First-principles data

| Crystal | Space group | Case | Method | Remark | Result |
|---|---|---|---|---|---|
| ordered PbS0.25Te0.75 | Pm | - | optB88-vdW | - | volume 35.0 Å³ per atom |
| Be2Cd2Se3Te | Pmm2 | - | GGA-PBE | without LO-TO splitting | top zone-centre optical mode 471 1/cm |
| FeAl | Pm-3m | - | GGA-PBEsol | - | total magnetic moment per atom 0.35 μB/atom |
| InSe | - | two-dimensional structure | GGA-PBE | - | lattice parameter along the a axis 4.078 angstrom; average nearest-neighbor distance ⟨dNN⟩ 2.679 angstrom; height difference Δz between the highest and lowest atoms 5.378 angstrom |